PET-MAD-S 1.6+D3(BJ) (machine-learned potential) predicts that tetragonal cesium silver copper bromide Cs2AgCuBr6 [I4/mmm] has a bulk modulus of 21 GPa.